Calculated properties

Compound	Space group	Functional	Average electron effective mass [m_0]
NbO2I	P21/m	DFT-r2SCAN	0.78
cubic CoH6InNa2	Fm-3m	DFT-r2SCAN	0.24
trigonal Br6CrMnNa	P312	r2SCAN+U+rVV10	1.42
tetragonal As2RaZn2	I4/mmm	r2SCAN+rVV10	0.25
hexagonal AsBaRb	P63/mmc	DFT-r2SCAN	0.33
orthorhombic Ca2MgSi2Sr	Pmc21	r2SCAN+rVV10	0.47
monoclinic BaO4Sb2	C2/m	DFT-r2SCAN	1.51
NbSe2I2	C2/m	DFT-r2SCAN	1.37
trigonal Al2Ga4O9	P-3c1	DFT-r2SCAN	0.32
As2PTe3I3	P31m	DFT-r2SCAN	0.46
rhombohedral Ga2MgS2Te2	R-3m	r2SCAN+rVV10	0.35
Mn2SeS	Pmmn	DFT-r2SCAN	0.87
cubic IIn	Fm-3m	r2SCAN+rVV10	0.29
orthorhombic BrInSe	Pmn21	r2SCAN+rVV10	0.28
hexagonal LiSbSr	P-6m2	DFT-r2SCAN	0.69
KMn4As3	R-3m	r2SCAN+rVV10	4.84
double perovskite Ba2InO6Ta	-	DFT-r2SCAN	2.62
PbSb2O6	P-31m	DFT-r2SCAN	0.43
tetragonal CsPZn	P4/nmm	r2SCAN+rVV10	0.27
monoclinic BLiMgO3	C2/c	DFT-r2SCAN	0.53
monoclinic BaO3Te	P21/m	DFT-r2SCAN	2.12
monoclinic Cd2LaO6Sb	Pc	DFT-r2SCAN	0.31
rhombohedral CN2Zn	R3m	DFT-r2SCAN	0.56
rhombohedral AsO3Tl	R-3	DFT-r2SCAN	0.39